TASK run on S-treated OSi2≡Si dangling bond near the interface of the HfO2/SiO2 bilayer on Si(001), 0.5 Å into the Si from interface 4, the lower (001) face of Si against SiO2 (remark: one site in one model; a lower structure may be missing; the passivant also bonds to other atoms; its rebonding leaves an atom further out short of a bond; the same calculation in HSE06 missed its lab check) finished: trap energy ET − EV for the +1/0 transition, referenced to the Si valence band = 0.09 eV
optB88-vdW//rev-vdW-DF2 run on dissociation of adsorbed Co(CH2CHCH) into Co* and CH2CHCH* on Co/Si-terminated CoSi2(110) (remark: this method puts whole depositions too far uphill) finished: reaction energy for separately adsorbed reactants and products = -0.72 eV
HSE06 on r²SCAN geometries run on amorphous In-Zn oxide (In:Zn = 1:3), Zn atom (bonded to 5 O at 1.94 to 2.43 Å), defect-free, quenched sample 7 (remark: such values missed their lab check; a learned potential made the glass) finished: QCC C_Q for Zn-67 = 27.4 MHz
PBEsol ΔSCF on r²SCAN+rVV10 geometries run on hydroxylated w-ZnO(0001) with a bridging OH coverage of 5.6 nm⁻², surface O atom (bonded to Zn, and to Hf of the adsorbate; 0.6 Å above the adsorbate-free surface's top heavy atom) beside the adsorbed product of the step O-H* + Hf(NMe2)4 → O-Hf(NMe2)3* + HNMe2, coverage 0.92 per nm² (remark: its lab check passed, but had no case like this; the slab has an unscreened polarization field; the slab's own field lowers the top's lines by roughly 0.2 eV against the substrate's; the product may have lower forms) finished: EB(O 1s) (adsorbate-free surface E_vac = 0, calibrated to one experimental line) = 532.60 eV, XPS chemical shift of O 1s from the substrate component = -0.92 eV
PBEsol ΔSCF on r²SCAN+rVV10 geometries run on surface-hydroxylated bixbyite-structured In2O3(111) bearing 3.4 bridge-bonded OH per nm², N atom (in C8H25HfN4; bonded to 2 C and Hf, and to In of the surface) of reacted Hf(NMe2)4 (turned into C8H25HfN4 (with H from the slab, on In and O)), coverage 0.56 per nm² (remark: its lab check passed, but had no case like this; other products may be lower) finished: EB(N 1s) (adsorbate-free surface E_vac = 0, calibrated to one experimental line) = 402.26 eV
r²SCAN+rVV10//rev-vdW-DF2 run on reaction Ru(C2H5)Cp(CO)2* + O* → Ru(C2H5)Cp(CO)* + CO2* on Ru(0001) precovered with 7.5 O per nm², 1.59 nm² cell (remark: the same calculation in rev-vdW-DF2 missed its lab check on clean surfaces' barriers; an adsorbed state may be short-lived; the barrier may be far too high, as the path may not begin at the reactant's lowest pose; the barrier may be too low, as DFT didn't follow the whole path) finished: Ea relative to separately adsorbed reactants = 1.95 eV
DD-r²SCAN run on 3C-SiC [F-43m], Cl on C's site, net spin 0 μB at charge +3 and 1 μB at charge +2 finished: generalised configuration coordinate offset ΔQ between the +3 and +2 charge states = 0.31 amu^½ Å, ΔR_max between charge states +3 and +2 = 0.02 Å
DFT-r2SCAN run on indium zinc oxide (amorphous, 1 In per 5 Zn), Zn atom (bonded to 5 O at 1.95 to 2.21 Å), defect-free, quenched sample 6 (remark: such values missed their lab check; a learned potential made the glass; the sign means little, as η is near 1) finished: QCC C_Q for Zn-67 = 9.0 MHz, quadrupole asymmetry parameter η = 0.97
r²SCAN molecular dynamics run on reconstructed amorphous Si3N4 with NH2 and NH, plus 3.4 HCl per nm², recoil ejection of SiCl(NH2) from the surface, kick along the outward normal to the group SiCl(NH2) as a whole, which has 2 Si-N bonds to the surface and whose Si lies 1.89 Å below the highest atom, 1.16 nm² cell at 0 K, one trajectory after a recoil of 17.62 eV (remark: a learned potential made the glass) finished: sum of the sphere-projected local magnetic moments on the SiCl(NH2) at 8.23 fs = 0.00 μB, sum of the sphere-projected local magnetic moments on the SiCl(NH2) at 16.82 fs = 0.00 μB, sum of the sphere-projected local magnetic moments on the SiCl(NH2) at 27.31 fs = 0.00 μB, sum of the sphere-projected local magnetic moments on the SiCl(NH2) at 40.81 fs = 0.43 μB, sum of the sphere-projected local magnetic moments on the SiCl(NH2) at 56.99 fs = 0.27 μB, sum of the sphere-projected local magnetic moments on the SiCl(NH2) at 74.47 fs = 0.11 μB
optB88-vdW//rev-vdW-DF2 run on decomposition of SiH2I2* to SiH2I* + I* over silicon-terminated Mo3Si(110) with preadsorbed oxygen (17.0 atoms/nm²), 1.35 nm² cell (remark: the same calculation in rev-vdW-DF2 missed its lab check on clean surfaces' barriers; the layer has a lower arrangement that the search missed; the surface itself rearranges; counts from the reactant's rearranged layer; the top may be too high, as its layer is in a higher form than the reactant's; the search may have missed a lower arrangement of the layer; may include a further rebuilding of the surface; any barrier to entering the layer is left out; only an estimate, as no saddle converged) finished: transition-state energy referenced to the vapor-phase reactant = -0.10 eV
RPBE on r²SCAN geometries run on Nb2N (diniobium nitride) [P-31m, No. 162], Pt_Nb center, rich limits set by the pure elements or spontaneous vacancies, ignoring other compounds (remark: not checked against measurements) finished: dissolution energy of Pt from bulk Pt (Nb-rich) = 2.26 eV, dissolution energy of Pt from bulk Pt (N-rich) = 1.04 eV
DFT-r2SCAN run on W occupying Ru sites at the coincidence-lattice interface of RuAl(110) against Si-terminated SiC(111) of the 3C polytype, substituting for Ru 3.4 Å from the interface plane, one solute atom per 1.64 nm², matched at 13:20 surface cells, rotated by 16.1°, SiC strained by 0.8% and -1.3% (remark: not checked against measurements; an idealized interface, with no sites tried inside the SiC; the host has moments that may be an artifact) finished: E_seg relative to a substitutional site in bulk RuAl (negative if bound) = -0.04 eV
PBEsol on HSE06 geometries run on wurtzite AlN [P63mc], Zr on Al's site next to a vacancy of Al, charge +1, spin 3/2, about Cs symmetry, nucleus: Zr with 5 N at 1.96 to 2.93 Å, part of the defect, 4.45 Å from the atom with the most spin (remark: the ground state is unsure; the isotropic part lacks core polarization) finished: anisotropic component (A∥ − A_iso)/2 of the ⁹¹Zr hyperfine tensor = -0.74 MHz
HISS run on Hf_Si substitutional defect near the interface of Hf0.5Zr0.5O2(100) in its orthorhombic phase on amorphous SiO2, 1.0 Å into the amorphous SiO2 from interface 2, at a site bonded to 5 O, Fermi level at the VBM of orthorhombic Hf0.5Zr0.5O2, against hcp Hf and Si (remark: one site in one model; a hybrid's energy for a metal is a doubtful reference; not checked against measurements) finished: formation energy (q = +2) = -6.37 eV, formation energy (q = +1) = -3.77 eV, formation energy (q = 0) = -1.87 eV
PBE0-D3(BJ) run on the gas-phase reaction AlMeCl2 + H2O → AlCl2(OH) + CH4 (remark: not checked against measurements) finished: molar reaction entropy Δ_rS_m at 298 K and 1 bar = -22 J/(mol K)
DD-PBE0 on HSE06 geometries run on baddeleyite-type hafnium oxide, Si_Hf-Nb_Hf associate, charge -2, spin 1/2, about C1 symmetry, nucleus: O with 1 Si at 1.68 Å and 2 Hf at 2.11 to 2.19 Å, 4.43 Å from the atom with the most spin (remark: may be spin-contaminated) finished: a_iso(¹⁷O) = 63.1 MHz, ¹⁷O dipolar hyperfine coupling T (A∥ = a_iso + 2T) = 8.69 MHz, ¹⁷O quadrupolar coupling constant CQ = -3.27 MHz, N↑ − N↓ in the atom's Voronoi cell = -0.052 electrons